AlSb (F-43m), Te on Sb's site, charge +1, no free-carrier scattering, 1e20 defects/cm³, 300 K, relaxation-time approximation by PBEsol (partly with r2SCAN force constants) + T-matrix and Boltzmann transport (remark: the same calculation in r2SCAN missed its lab check on dopants that give free carriers; the defect's scattering is probably a little low) → phonon frequency f_50 at 50% of the accumulated κ_ph 1.2 THz, Λ_ph at 50% cumulative κ_ph 460 nm
diamond cubic Si (No. 227), interstitial Zn atom, charge state 0, defect concentration 1×10²⁰ cm⁻³, T = 300 K, within the RTA by r2SCAN + T-matrix and Boltzmann transport (remark: this method missed its lab check) → phonon frequency f_50 at 50% of the accumulated κ_ph 1.5 THz, Λ_ph at 50% cumulative κ_ph 1400 nm
wurtzite BeO, Ga on the Be site, q = +1, defect density 1×10²⁰ cm⁻³, RTA at 300 K, without phonon-carrier scattering by r2SCAN + T-matrix and Boltzmann transport (remark: this method missed its lab check on dopants that give free carriers; the defect's scattering is probably a little low) → phonon frequency f_50 at 50% of the accumulated κ_ph 11 THz, Λ_ph at 50% cumulative κ_ph 44 nm
sapphire (Al2O3), As on the Al site, charge state 0, defect concentration 1×10²⁰ cm⁻³, T = 300 K, within the RTA by PBEsol (partly with r2SCAN force constants) + T-matrix and Boltzmann transport (remark: the same calculation in r2SCAN missed its lab check) → phonon frequency f_50 at 50% of the accumulated κ_ph 3.9 THz, Λ_ph at 50% cumulative κ_ph 44 nm
4H-SiC (P63mc), Mg on C's site, 4H polytype, quasi-cubic (k) C site, charge +2, 2 unpaired electrons, Mg relaxed off the site, no free-carrier scattering, 1e20 defects/cm³, 300 K, relaxation-time approximation by PBEsol (partly with r2SCAN force constants) + T-matrix and Boltzmann transport (remark: the same calculation in r2SCAN missed its lab check on dopants that give free carriers; the defect's scattering is probably a little low; leaves out scattering by the defect's spin or reorientation; may not be converged in the phonon mesh; from a small supercell, whose images affect the defect strongly) → phonon frequency f_50 at 50% of the accumulated κ_ph 2.3 THz, Λ_ph at 50% cumulative κ_ph 960 nm
B4 ZnO, Bi on the Zn site, q = +1, defect density 1×10²⁰ cm⁻³, RTA at 300 K, without phonon-carrier scattering by r2SCAN + T-matrix and Boltzmann transport (remark: this method missed its lab check on dopants that give free carriers; the defect's scattering is probably a little low) → phonon frequency f_50 at 50% of the accumulated κ_ph 2.9 THz, Λ_ph at 50% cumulative κ_ph 30 nm
zinc blende BN, Cu on the B site, q = -2, defect density 1×10²⁰ cm⁻³, RTA at 300 K, without phonon-carrier scattering by HSE06 (partly with r2SCAN force constants) + T-matrix and Boltzmann transport (remark: the same calculation in r2SCAN missed its lab check on dopants that give free carriers; the defect's scattering is probably a little low; from a small supercell, whose images affect the defect strongly) → phonon frequency f_50 at 50% of the accumulated κ_ph 10 THz, Λ_ph at 50% cumulative κ_ph 120 nm
monoclinic ZrO2, interstitial H atom, q = +1, defect density 1×10²⁰ cm⁻³, RTA at 300 K, without phonon-carrier scattering by r2SCAN + T-matrix and Boltzmann transport (remark: this method missed its lab check on dopants that give free carriers; the defect's scattering is probably a little low; the host's anharmonic force constants fit less well than usual) → phonon frequency f_50 at 50% of the accumulated κ_ph 2.8 THz, Λ_ph at 50% cumulative κ_ph 27 nm
wurtzite GaN, Cl on the N site, q = +2, defect density 1×10²⁰ cm⁻³, RTA at 300 K, without phonon-carrier scattering by r2SCAN + T-matrix and Boltzmann transport (remark: this method missed its lab check on dopants that give free carriers; the defect's scattering is probably a little low) → phonon frequency f_50 at 50% of the accumulated κ_ph 2.0 THz, Λ_ph at 50% cumulative κ_ph 1000 nm
cubic diamond (C), interstitial F atom, q = +1, defect density 1×10²⁰ cm⁻³, RTA at 300 K, without phonon-carrier scattering by HSE06 (partly with r2SCAN force constants) + T-matrix and Boltzmann transport (remark: the same calculation in r2SCAN missed its lab check on dopants that give free carriers; from a small supercell, whose images affect the defect strongly; rough, as an atom is too loosely held to be harmonic) → phonon frequency f_50 at 50% of the accumulated κ_ph 7.0 THz, Λ_ph at 50% cumulative κ_ph 1300 nm
alpha-Ga2O3 (R-3c), Mo on Ga's site, charge +3, no free-carrier scattering, 1e20 defects/cm³, 300 K, relaxation-time approximation by r2SCAN + T-matrix and Boltzmann transport (remark: this method missed its lab check on dopants that give free carriers; the defect's scattering is probably a little low; the change in the bonds probably reaches beyond the atoms calculated) → phonon frequency f_50 at 50% of the accumulated κ_ph 2.3 THz, Λ_ph at 50% cumulative κ_ph 67 nm
c-BP, interstitial C atom, q = +1, 1 unpaired spin, defect density 1e20 cm⁻³, RTA at 300 K without phonon-carrier scattering by r2SCAN + T-matrix and Boltzmann transport (remark: this method missed its lab check on dopants that give free carriers; leaves out scattering by the defect's spin or reorientation) → phonon frequency f_50 at 50% of the accumulated κ_ph 3.4 THz, Λ_ph at 50% cumulative κ_ph 800 nm
monoclinic HfO2 (P21/c), In on Hf's site, charge -1, no free-carrier scattering, 1e20 defects/cm³, 300 K, relaxation-time approximation by r2SCAN + T-matrix and Boltzmann transport (remark: this method missed its lab check on dopants that give free carriers; the defect's scattering is probably a little low; the host's anharmonic force constants fit less well than usual) → phonon frequency f_50 at 50% of the accumulated κ_ph 2.3 THz, Λ_ph at 50% cumulative κ_ph 40 nm
beta-Si3N4, Al on the Si site, q = -1, defect density 1×10²⁰ cm⁻³, RTA at 300 K, without phonon-carrier scattering by PBEsol (partly with r2SCAN force constants) + T-matrix and Boltzmann transport (remark: the same calculation in r2SCAN missed its lab check on dopants that give free carriers; the defect's scattering is probably a little low; this method makes the pure crystal's conductivity far too high) → phonon frequency f_50 at 50% of the accumulated κ_ph 4.3 THz, Λ_ph at 50% cumulative κ_ph 240 nm
MgO (No. 225), Ti on the Mg site, q = +2, defect density 1×10²⁰ cm⁻³, RTA at 300 K, without phonon-carrier scattering by HSE06 (partly with r2SCAN force constants) + T-matrix and Boltzmann transport (remark: the same calculation in r2SCAN missed its lab check on dopants that give free carriers; the defect's scattering is probably a little low) → phonon frequency f_50 at 50% of the accumulated κ_ph 5.5 THz, Λ_ph at 50% cumulative κ_ph 39 nm
wurtzite AlN (P63mc), B on N's site, charge -2, no free-carrier scattering, 1e20 defects/cm³, 300 K, relaxation-time approximation by r2SCAN + T-matrix and Boltzmann transport (remark: this method missed its lab check on dopants that give free carriers; the defect's scattering is probably a little low; the change in the bonds probably reaches beyond the atoms calculated) → phonon frequency f_50 at 50% of the accumulated κ_ph 4.4 THz, Λ_ph at 50% cumulative κ_ph 260 nm